Formula; Symmetry; System; Functional; Remark; Calculated E_g [eV]; experiment
rhombohedral ordered Hg₀.₅Zn₀.₅Se; R3m, no. 160; -; PBE0; -; 1.02; -
chalcopyrite AgGaS₂; I4̄2d, no. 122; -; PBEsol; doubtful; 0.83; band gap 2.55 eV (chalcopyrite)
tetragonal Hf₂AlAsTe₂; P4̄m2, no. 115; -; PBE; -; 0.00; -
Sc2TaNbO8; Cmmm; 1 + 1 superlattice; PBE0; -; 4.50; -